{"compound": "cubic Ca3AsCl3", "space_group": "Pm-3m", "system": "Li_Ca center", "method": "r2SCAN+rVV10 with HSE06 band edges", "remark": "further charges may be stable", "zero-phonon energy for electron capture at a centre of charge 0 [eV]": 2.15, "E_rel (e⁻ capture at q = 0) [eV]": 0.60, "average phonon energy for electron capture in charge state 0 [meV]": 33, "S (Huang–Rhys, lower bound) for e⁻ capture at q = 0": 18.3, "classical barrier for electron capture by multiphonon emission at a center of charge 0 [eV]": 1.01, "peak emission energy E_em for electron capture at charge 0 (if radiative) [eV]": 1.55}